Simulation summary

Crystal & Symmetry & Method & Relative total energy (P212121 phase taken as zero) [meV/atom] \\
\hline
germane & C2/c & rev-vdW-DF2 & 126.0 \\